r2SCAN with semicore states gives an O atom (bonded to 1 Ga and 2 Zn at 1.84 to 1.97 Å) in amorphous In-Ga-Zn oxide (In:Ga:Zn = 2:3:1) (defect-free, quenched sample 1) (remark: such values missed their lab check; a learned potential made the glass) a ¹⁷O C_Q of 4.65 MHz.